First-principles data

PBEsol on HSE06 geometries predicts that a Pd-for-Si substitution (PdSi) in β-Si3N4 (charge -3, spin 1/2, about C1 symmetry, nucleus: Pd with 4 N at 2.01 to 2.26 Å and 1 Si at 2.41 Å, part of the defect and with the most spin) (remark: transition-metal guests' couplings missed their lab check; the orbital term is left out, and may be large) has a ¹⁰⁵Pd isotropic hyperfine coupling constant A_iso of -59.5 MHz and a dipolar ¹⁰⁵Pd hyperfine coupling constant T (A∥ = A_iso + 2T) of 27.4 MHz.